r2SCAN+rVV10 gives CsAs4O6Br (P6/mmm) a distance to the next valence band of 0.56 eV.

r²SCAN predicts that Mg2Ga2Al3 (Cmmm) has an electrons per atom (filled shells, Ga 4s) of 1.3, a band centre from the Fermi level (filled shells, Ga 4s) of -6.33 eV, an electrons per atom (filled shells, Ga 4p) of 2.5, a band centre from the Fermi level (filled shells, Ga 4p) of -3.63 eV, an electrons per atom (filled shells, Al 3p) of 2.3 and a band centre from the Fermi level (filled shells, Al 3p) of -3.94 eV.

r²SCAN predicts that InMn2Sc6 (Immm) has a mean Bader basin volume (Sc) of 15.6 Å³, a mean Bader basin volume (Mn) of 30.7 Å³ and a mean Bader basin volume (In) of 41.8 Å³.

r²SCAN predicts that Bi2PtHf6 (P-62m) has an absorption of a small sphere in water (400 to 700 nm) of 14 μm²/μm³ and an absorption of a small sphere in water (700 to 1350 nm) of 4.1 μm²/μm³.

r2SCAN+U gives BaCeC2O6F (R-3m) an electrons per atom (filled shells, C 2p) of 1.3, a band centre from the valence band top (filled shells, C 2p) of -8.07 eV, an electrons per atom (filled shells, O 2p) of 4.7, a band centre from the valence band top (filled shells, O 2p) of -5.23 eV, an electrons per atom (filled shells, F 2p) of 5.6 and a band centre from the valence band top (filled shells, F 2p) of -4.66 eV.

r2SCAN+rVV10 gives NiGdBr (P-3m1) a volume of 24 Å³ per atom.

r²SCAN predicts that CdHgCaF6 (P42nm) has an electron density of states mass of 0.57 m_e, an effective density of conduction states at 300 K of 1.1e+19 per cm³, a distance to the next conduction band of 0.92 eV, a hole mass of 3.6 m_e, a hole density of states mass of 14 m_e and an effective density of valence states at 300 K of 1.3e+21 per cm³.

r²SCAN predicts that GaNiY2Ge5 (Amm2) has a colour CIELAB (L*) of 78, a colour CIELAB (a*) of 0.00, a colour CIELAB (b*) of 1 and a colour CIELAB (C*) of 1.